Computed values

## S⁺ fragment ion production via e⁻ + MoSCl₄ → MoCl₄ + S⁺ + 2e⁻ in the gas phase
r2SCAN-D4//ωB97X-D3(BJ) results
remark: not checked against measurements
thermochemical reaction threshold ΔE(0 K): 13.45 eV

## reaction cyclo[C(CH(CH)(CH2))CCHC(CH3)(O)CCH]* → CH3C(O)CCHC(CCH)CH(CH)CH2* on Ru(10-15)
RPBE//rev-vdW-DF2 results
forward barrier Ea,fwd, referenced to the adsorbed reactant: 1.00 eV

## SiH₃OC(CH₃)(CHC(CH₃)(O))(a) fragmentation to SiH₂OC(CH₃)(CHC(CH₃)(O))(a) + H(a) on (110)-oriented CsCl-type RuSi with Ru and Si in the terminating layer
RPBE//rev-vdW-DF2 results
remark: it probably has a faster way to split
ETS relative to the gas-phase reactant: 0.05 eV

## amorphous indium zinc oxide with an atomic In:Zn ratio of 1:5, Zn atom (bonded to 3 O; to 4 O without the defect; 2.65 Å from the defect) at an O vacancy (charge +2; the missing O was bonded to 4 Zn; nearest metals Zn at 2.1 Å, Zn at 2.5 Å, Zn at 2.6 Å, Zn at 2.7 Å and Zn at 3.7 Å)
HSE06 on r2SCAN geometries results
remark: such values missed their lab check; a learned potential made the glass; includes a lasting rearrangement of the glass
⁶⁷Zn quadrupole coupling constant (C_Q): 49.4 MHz

## zincblende Si₀.₅Ge₀.₅ (F4̄3m), phosphorus substituting for germanium complexed with a vacant silicon site, an ordered alloy, charge 0, spin 1/2, about Cs symmetry, nucleus: Ge with 4 Si at 2.40 to 2.41 Å, 3.99 Å from the atom with the most spin, mean of 2 alike
DD-PBE0 on HSE06 geometries results
spin density integrated over the atom's Voronoi cell: 0.036 electrons

## gas-phase dissociative ionization e⁻ + CoH(chd) → CoH + chd⁺ + 2 e⁻, chd: 1,3-cyclohexadiene
r2SCAN-D4//ωB97X-D3(BJ) results
remark: not checked against measurements
thermochemical reaction threshold ΔE(0 K): 9.79 eV

## diamond cubic silicon (Fd3̄m), substitutional carbon complexed with carbon in an interstitial position, charge -1, spin 1/2, about C2v symmetry, nucleus: Si with 4 Si at 2.34 to 2.36 Å, 3.43 Å from the atom with the most spin, mean of 4 alike
PBEsol on HSE06 geometries results
spin density integrated over the atom's Voronoi cell: 0.029 electrons

## Ge-doped antipolar orthorhombic Pbca Hf₀.₅Zr₀.₅O₂ with 6.25% of the cation sites occupied by Ge, in-plane cell vectors of the polar phase's (111) plane scaled by +3% biaxial strain, own orientation of lowest energy, one special quasi-random Hf₁₅Zr₁₅Ge₂O₆₄ cell
r2SCAN+rVV10 results
CN_eff(Ge): 4.9
mean bond length of germanium atoms: 1.900 Å
CN_eff(Hf): 6.7
mean bond length of hafnium atoms: 2.149 Å
CN_eff(Zr): 6.7
mean bond length of zirconium atoms: 2.161 Å

## β-silicon nitride, silicon on the nitrogen site complexed with a vacant nitrogen site, N sites with 3 Si ligands, mean bond length 1.73 Å, and 3 Si ligands, mean bond length 1.74 Å, net spin moment 1 μB when the charge is +3 and 0 μB when it is +2
HSE06 results
remark: the pair isn't bound at some charges; such barriers missed their lab check, and real ones can be far lower
hole capture barrier Eb (classical, CCD, initial charge state q = +2): 0.12 eV
nonradiative hole capture barrier in the Marcus approximation, charge state +2 before capture: 0.12 eV

## single Ta adatom on a free-standing pristine hexagonal SiO₂ bilayer
HSE06+rVV10 on r2SCAN+rVV10 geometries results
remark: not checked against measurements; a lower path may be missing; a trap on the path costs more to leave; assumes that the spin changes freely
Eb for penetration through the sheet, from the landing site: 0.86 eV

## bare Cu(111) surface, reaction Hf(OiPr)4 → Hf(OiPr)3* + OiPr* (Hf(OiPr)4 = tetraisopropoxohafnium) at a full inhibitor layer of acetylacetone (enol) (bound by Hacac → C5H7O2* + ½ H2; 2.7 per nm²), less one molecule per cell,, A = 1.48 nm² per cell
rev-vdW-DF2//r2SCAN+rVV10 results
remark: not checked against measurements; from a constrained structure, not a true saddle; the inhibitors move aside, over an unknown barrier
transition-state level, with the zero of energy at the separated reactants: 0.20 eV
activation energy from the adsorbed state: 0.85 eV
ΔETS, inhibited minus uninhibited surface, each at its best site: 1.00 eV

## Al_N in free-standing monolayer h-BN
HSE06 results
remark: the same atoms are lower as another defect; such values missed their lab check
(+1/0) level relative to the valence band maximum: 1.44 eV
defect level ε(+1/0) with respect to the vacuum level: -5.13 eV
acceptor ionization energy (0/-1): 4.46 eV
defect level ε(0/-1) with respect to the vacuum level: -2.10 eV

## one Ta atom on free-standing monolayer 1H-WSe2 with two neighbouring Se vacancies in the upper face
RPBE on r2SCAN+rVV10 geometries results
remark: not checked against measurements; from below, a trap on the path costs more to leave; assumes that the spin changes freely
penetration barrier from above, relative to the landing site: 4.49 eV
crossing barrier from the lower face to the upper face, with the landed adatom as initial state: 0.01 eV

## CH₃C(O)CC(CH₂)O* → CH₃C(O)CC(CH)O* + H* on Mo(110)
optB88-vdW//rev-vdW-DF2 results
remark: not checked against measurements
reaction energy E_rxn, non-interacting separate adsorbates: -0.07 eV

## amorphous Ga₂O₃, O atom (bonded to 3 Ga; 3.01 Å from the defect) at interstitial H (charge -1; as H on metal; nearest metals Ga at 1.6 Å, Ga at 2.4 Å, Ga at 2.6 Å, Ga at 2.9 Å and Ga at 2.9 Å)
LAK on r2SCAN geometries results
remark: such values missed their lab check; a learned potential made the glass; the structure isn't a minimum in HSE06; usually not the lowest form at this charge
C_Q(¹⁷O): 5.42 MHz

## Al₇BN₈ (Cm), tantalum substituting for aluminum, ordered compound, not a random alloy, Wyckoff site 4b, 4 × N at d_avg = 1.90 Å
DD-RSH-CAM results
shortest Ta–N bond length, q = +2: 1.86 Å
magnitude of the Ta displacement from its lattice site for defect charge +2: 0.12 Å
shortest Ta–N bond length, q = +1: 1.97 Å
magnitude of the Ta displacement from its lattice site for defect charge +1: 0.13 Å
shortest Ta–N bond length, q = 0: 1.96 Å
magnitude of the Ta displacement from its lattice site for defect charge 0: 0.14 Å

## gas-phase dissociative electron attachment e⁻ + Ge(NMe2)4 → Ge(NMe2)3 + NMe2⁻
B2GP-PLYP-D3(BJ)//ωB97X-D3(BJ) results
remark: not checked against measurements
thermochemical reaction threshold ΔE(0 K): 2.69 eV

## amorphous InGaZnO₄ quenched at 3 K/ps, O atom (neighbours Ga at 1.85 Å (which has 3 O), In at 2.18 Å (5 O), In at 2.20 Å (6 O); 3.18 Å from the defect) at an O vacancy (charge +1; the missing O was bonded to 1 Ga and 3 Zn; nearest metals Ga at 1.8 Å, Zn at 2.1 Å, Zn at 2.9 Å, Zn at 3.1 Å and Ga at 3.3 Å)
LAK on r2SCAN geometries results
remark: a learned potential made the glass; it may ionize in a larger cell; this form is never the stable one in HSE06
integrated s spin density within the atom's PAW sphere: 0.005 electrons
α minus β p-electron population in the atom's PAW sphere: 0.057 electrons

## Sc2Pt3Si2 (Pbam), r2SCAN structure, axes c < a < b
r2SCAN with spin–orbit coupling results
average Fermi velocity: 3.58 ×10⁵ m/s

## Co (cobalt) (P6₃/mmc), (0001) cleavage through a layer of interstitial N, N areal density 4.78 nm⁻², i.e. 1 per 4 in-plane primitive cells, uncharged cell, interlayer spacing 1.98 Å at the cut
PBEsol results
rigid decohesion energy at an opening of 0.25 Å: 0.485 J/m2
rigid decohesion energy at an opening of 0.45 Å: 1.212 J/m2
rigid decohesion energy at an opening of 0.49 Å: 1.366 J/m2
rigid decohesion energy at an opening of 0.65 Å: 1.978 J/m2
rigid decohesion energy at an opening of 0.9 Å: 2.816 J/m2
rigid decohesion energy at an opening of 1.4 Å: 3.907 J/m2

## amorphous gallium zinc oxide with an atomic Ga:Zn ratio of 1:1, Ga atom (neighbours O at 1.83, 1.84 and 1.96 Å; nearest metal Zn at 3.01 Å; 1.69 Å from the defect) with the most spin in its sphere at an O vacancy (charge +1; the missing O was bonded to 1 Ga and 2 Zn; nearest metals Ga at 1.7 Å, Zn at 2.0 Å, Zn at 2.1 Å, Zn at 2.9 Å and Zn at 3.8 Å)
HSE06 on r2SCAN geometries results
remark: not checked against measurements; a learned potential made the glass; this method's Ga and In couplings were 30 to 70% too small in two measured radicals; the isotropic part lacks core polarization; this form is never the stable one in HSE06
a_iso for ⁶⁹Ga: 2324 MHz
⁶⁹Ga principal hyperfine coupling (smallest in magnitude): 2246 MHz
principal ⁶⁹Ga hyperfine coupling constant of intermediate magnitude: 2248 MHz
principal value of A(⁶⁹Ga) with the largest magnitude: 2476 MHz

## the reaction cyclo[CH(SiH2)CHCHCHCH]* → (Cp)* + SiH2* on Si-terminated C54-TiSi2(111)
optB88-vdW//rev-vdW-DF2 results
remark: not checked against measurements; the surface itself rearranges
reaction energy E_rxn, non-interacting separate adsorbates: -0.37 eV

## pristine Rh(111), Cl atom (in AlCl2; bonded to Al, and to Rh of the surface) of reacted AlCl3 (split into AlCl2 (on Rh) and Cl (on Rh)), adsorption density 1.01 nm⁻²
PBEsol ΔSCF on r2SCAN+rVV10 geometries results
remark: its lab check passed, but had no case like this; other products may be lower
BE(Cl 2p3/2) relative to the Fermi edge with single-line experimental calibration: 198.55 eV

## reaction Cu(hfac)2* → Cu(CF3C(O)CC(CF3)O)(hfac)* + H* on Al-terminated θ-CuAl2(001) precovered with 0.5 hfac per nm², 1.83 nm² cell, hfac: hexafluoroacetylacetonate
harmonic transition-state theory on optB88-vdW//rev-vdW-DF2 results
remark: the same calculation in rev-vdW-DF2 missed its lab check on clean surfaces' barriers; an adsorbed state may be short-lived; it may split as it lands; the surface itself rearranges; may be too fast, as any rise to the separated fragments isn't counted
log10 of the forward rate constant in s⁻¹ at 200 °C: -10.3
log10 of the forward rate constant in s⁻¹ at 300 °C: -6.1
log10 of the forward rate constant in s⁻¹ at 400 °C: -3.2

## third intermediate in the aqueous cleavage of the Si-N bond of Si(NH2)3-NHSiH3 (a cluster model of silicon nitride) by water (helped by H2SO4), 3 further explicit waters, etchant at 1 mol/L, its parts already together, associative path; at this point: adduct
ωB97M-V/SMD//B3LYP-D4 results
bond order (Wiberg) of the Si–N linkage to the departing fragment: 0.84
charge of the central Si in Knizia's intrinsic atomic orbital scheme: 1.76 e
IAO charge on the leaving N: -1.17 e
Wiberg index of the Si–O bond just formed: 0.78

## Zn-Si co-doped h-BN-like AlN (25% Zn, 25% Si of cation sites), constrained to be planar, 0 GPa, Al₂₄Zn₁₂Si₁₂N₄₈ quasirandom supercell, single configuration
r2SCAN results
remark: not checked against measurements
unit-cell edge length a: 3.271 Å
cell parameter c: 4.278 Å

## Ni₂Al₃ (P3̄m1), 0.2 atomic percent excess aluminum
r2SCAN + transition-state theory with r2SCAN vibrations results
remark: this method missed its lab check on diffusion in compounds; leaves out a mechanism that could be faster; a lower path may exist
Arrhenius activation energy of the c-axis mass-transport diffusion coefficient of Al (not the tracer coefficient) at 300 °C: 3.00 eV
log10 D_Al (cm²/s) at 100 °C, ∥ c, net transport, not tracer: -45.4
log10 D_Al (cm²/s) at 300 °C, ∥ c, net transport, not tracer: -31.2
log10 D_Al (cm²/s) at 400 °C, ∥ c, net transport, not tracer: -27.3
pre-exponential factor of the net-transport (non-tracer) diffusion coefficient of Al along the c axis: 1e-05 cm²/s
activation volume for net-transport (non-tracer) diffusion of Al along the c axis: 0.78 atomic volumes

## OH-terminated monoclinic HfO₂(001) (7.6 bridging OH nm⁻²), band of the O-H stretch of OH bonded to two Hf (one mode per cell) at the reacting site before the step O-H* + SiMe3(NMe2) → O-SiMe3* + HNMe2, in-plane cell area of 1.1 nm²
PBEsol results
remark: not checked against measurements
integrated IR absorption intensity per cell, polarised along the surface normal: 10 km/mol

## a-InGaZnO (In:Ga:Zn = 1:1:4), O atom (bonded to 1 In and 3 Zn; 3.16 Å from the defect) at an O vacancy holding one H (charge +1; as H on metal; the missing O was bonded to 4 Zn; nearest metals Zn at 2.0 Å, Zn at 2.0 Å, Zn at 2.0 Å, Zn at 3.0 Å and Zn at 3.4 Å)
HSE06 on r2SCAN geometries results
remark: such values missed their lab check; a learned potential made the glass
C_Q(¹⁷O): 1.79 MHz

## Ti(NH)Cl₄* → TiCl₄* + NH* on N/Ti-terminated TiN(100)
RPBE//rev-vdW-DF2 results
remark: the barrier may be too low, as DFT didn't follow the whole path
forward barrier Ea,fwd, referenced to the adsorbed reactant: 2.06 eV

## amorphous indium gallium oxide with an atomic In:Ga ratio of 1:1, O atom (neighbours Ga at 1.86 Å (which has 4 O), In at 2.23 Å (6 O), In at 2.31 Å (5 O), In at 2.31 Å (6 O)), undefected host, quenched structure no. 3, broadening width 1 eV, energies corrected to reproduce the experimental peak in ZnO
LAK with a full core hole on r2SCAN geometries results
remark: such values missed their lab check; a learned potential made the glass
oxygen K-edge photoabsorption onset (defined by σ reaching 0.25 Mb): 531.83 eV
normalized first moment of the O K-edge XAS spectrum over 528–548 eV: 538.11 eV
energy of the 1st of 4 peaks in the oxygen K-edge X-ray absorption spectrum: 533.8 eV
O K-edge NEXAFS peak energy (2nd peak out of 4): 536.7 eV
energy of the 3rd of 4 absorption maxima at the oxygen K edge: 539.5 eV
oxygen K-edge absorption peak energy (4th of 4 peaks): 546.2 eV

## gas-phase dissociative ionization e⁻ + SbH2(NMe2) → SbH(NMe2) + H⁺ + 2 e⁻
PBE0-D3(BJ)//ωB97X-D3(BJ) results
remark: not checked against measurements
thermochemical reaction threshold ΔE(0 K): 16.17 eV